{"compound": "H-terminated Si(111) (one H per top Si atom) with 0.9 HF per nm² adsorbed", "system": "removal of one surface atom as SiF(g), 1.15 nm² cell", "method": "rev-vdW-DF2//r²SCAN+rVV10", "remark": "not checked against measurements; a rebuilt layer, which a real surface needn't reach; an upper bound", "energy required for removal at the least strongly held site found, any ligands being taken from the surface [eV]": 5.85}